Compound & System & Functional & Remark & Result \\
\hline
hydroxylated wurtzite ZnO(0001), with 5.6 bridging OH per nm² & surface Zn atom (bonded to H and 3 O; 1.0 Å below the adsorbate-free surface's top heavy atom) beside reacted SiH4 (split into SiH3 (on O) and H (on Zn)), coverage 0.92 per nm² & HSE06 ΔSCF on r²SCAN+rVV10 geometries & its lab check passed, but had no case like this; the slab has an unscreened polarization field; the slab's own field lowers the top's lines by roughly 0.2 eV against the substrate's; its calibration, in a metal, may not carry over; other products may be lower & EB(Zn 2p3/2) (adsorbate-free surface E_vac = 0, calibrated to one experimental line) 1023.93 eV \\
bare (110)-oriented molybdenum surface & Zn atom (in CH3Zn; bonded to C, and to 3 Mo of the surface) of reacted ZnMe2 (split into CH3Zn (on Mo) and CH3 (on Mo)), coverage 0.89 per nm² & r²SCAN ΔSCF on r²SCAN+rVV10 geometries & its lab check passed, but had no case like this; its calibration, in a metal, may not carry over; other products may be lower & Zn 2p3/2 binding energy (referenced to the Fermi level, calibrated to one measured line) 1020.90 eV \\
chlorinated α-Al2O3(0001), with 5.1 terminal Cl and 5.1 bridging OH per nm² & Zn atom (in C2H5Zn; bonded to C, and to 2 O of the surface) of the adsorbed product of the step O-H* + ZnEt2 → O-ZnEt* + C2H6, coverage 0.73 per nm² & PBEsol ΔSCF on r²SCAN+rVV10 geometries & its lab check passed, but had no case like this; its calibration, in a metal, may not carry over; the product may have lower forms & EB(Zn 2p3/2) (adsorbate-free surface E_vac = 0, calibrated to one experimental line) 1028.66 eV \\
bare zinc-blende ZnS(110) & surface Zn atom (bonded to 3 S, and to O of the adsorbate; 0.3 Å below the adsorbate-free surface's top heavy atom; one of 2 alike) beside intact adsorbed MoO2Cl2, coverage 0.82 per nm² & HSE06 ΔSCF on r²SCAN+rVV10 geometries & its lab check passed, but had no case like this; its calibration, in a metal, may not carry over & EB(Zn 2p3/2) (adsorbate-free surface E_vac = 0, calibrated to one experimental line) 1027.23 eV \\
bare (001) surface of monoclinic HfO₂ & Zn atom (bonded to 2 C, and to 2 O of the surface) of intact adsorbed ZnEt2, coverage 0.95 per nm² & r²SCAN ΔSCF on r²SCAN+rVV10 geometries & its lab check passed, but had no case like this; the surface is metastable, as it has a lower form; its calibration, in a metal, may not carry over & EB(Zn 2p3/2) (adsorbate-free surface E_vac = 0, calibrated to one experimental line) 1026.85 eV \\